Calculated properties

Mo(110)/a-SiO2/Mo(110) (+1.8 O/nm²), Mo atom (bonded to 1 N at 2.14 Å, 8 Mo at 2.58 to 3.19 Å and 1 Si at 2.58 Å; bonded to the added N; in the electrode's outer plane) at N on O's site (1.5 Å outside the electrode's outer plane) in a stack | DFT-r2SCAN (remark: one small model of the interface; the stack has a lower, rebuilt form) | Bader charge of Mo (ground state): 0.36 e
NbSi2 (space group P6222), Mo migration by the vacancy mechanism, on Nb's site, paired with a vacancy of Nb | DFT-r2SCAN | Bader charge of Mo (in the lowest state): 0.24 e | magnetic moment of Mo (in the lowest state): 0 μB | relaxation volume (in the lowest state): -8.6 Å³ | shortest Mo-Si distance (in the lowest state): 2.56 Å | shortest Mo-Nb distance (in the lowest state): 3.23 Å
excess Mo atom in non-crystalline MgAl2O4, charge state q = +4, lowest-energy site per supercell, averaged over supercells | DFT-r2SCAN (remark: a learned potential made the glass) | Bader charge of Mo: 2.30 e | net spin moment: 2 μB